When CuPdVO<sub>6</sub> in P-42<sub>1</sub>m is calculated with r2SCANh, the computed E<sub>g</sub> is 0.49 eV.